intermetallic TiNbCo6 (P-6m2)
functional: GGA-PBEsol
remark: without LO-TO splitting
highest optical phonon frequency at Γ: 308 cm^-1